- K2LiGaF6 in Fm-3m, F vacancy: DD-RSH-CAM transition level above valence band (+1/0) 9.56 eV, transition level below conduction band (+1/0) 3.88 eV, transition level above valence band (0/-1) 9.96 eV, transition level below conduction band (0/-1) 3.49 eV
- β-silicon nitride, Mg on the Si site adjacent to C on the N site: DFT (r2SCAN) (remark: C_N–Mg_Si can rearrange into a lower defect) transition level above valence band (+2/+1) -0.44 eV, transition level above valence band (+1/0) -0.04 eV, transition level above valence band (0/-1) 1.06 eV, transition level above valence band (-1/-2) 1.88 eV, transition level above valence band (-2/-3) 2.87 eV